| formula | symmetry | method | result |
|---|---|---|---|
| tin | No. 87 | r2SCAN meta-GGA | unscreened Drude plasma frequency ħω_p 7.88 eV; smallest principal value of unscreened ħω_p 7.60 eV; position of the lowest plasmon resonance 13.54 eV; plasmonic figure of merit −ε′/ε″ at 633 nm 1.9; solar absorptance of an opaque sample 13 %; T_lum (film thickness 10 nm) 14 % |
| SnLa2Ge2 | No. 127 | r2SCAN meta-GGA | bulk modulus 65 GPa |
| TaEuCsS4 | No. 11 | r²SCAN+rVV10 | electron effective mass m* 1.70 m_0 |
| CaCuCrSe3 | P21/m | r2SCAN meta-GGA | EFG tensor eigenvalue Vzz for Ca 1.09 ×10²¹ V/m²; Ca-site field-gradient asymmetry parameter 0.08; Ca quadrupolar coupling constant CQ (absolute value) 1.07 MHz; highest-frequency Ca NQR line 0.230 MHz; EFG tensor eigenvalue Vzz for Cu -1.01 ×10²¹ V/m²; Cu-site field-gradient asymmetry parameter 0.83 |